Simulation summary

Compound, Symmetry, Method, Result
Ce₆PaO₁₂, #148, r2SCAN+U, magnetic polarization J 0.19 T; DOS spin polarization at EF 100 %
Pu₂Br₃F, #12, r2SCAN+U, magnetization M 2.00 μB/atom
FePt3O8, P63mc, DFT-r2SCAN, Fe 3d partial density of states at the Fermi level per eV per Fe atom 0.17; Pt 5d partial density of states at the Fermi level per eV per Pt atom 0.22; O 2p partial density of states at the Fermi level per eV per O atom 0.16
SnP₂S₆, #146, r2SCAN+rVV10, elastic tensor component C15 2.5 GPa
MnSiTe₃, #148, r2SCAN+rVV10, ρλ product along the least favorable axis 55.1 ×10⁻¹⁶ Ω m²; spin polarisation of the current 100 %
RbLuNiO₃, #63, r2SCAN+U, magnetization M 0.00 μB/atom
Cs2K4Cu2O5, C2/m, DFT-HSE06, maximum magnitude of the atomic-sphere moment μ(Cu) 0.61 μB
LaPdGa₁₁, #12, DFT-r2SCAN, plasma frequency ωp 5.55 eV; RMS Fermi velocity 7.75 ×10⁵ m/s; ρλ 13.3 ×10⁻¹⁶ Ω m²; smallest principal plasma frequency 4.97 eV; plasma frequency along the direction where it is highest 6.01 eV; ρ0λ along the best axis 11.9 ×10⁻¹⁶ Ω m²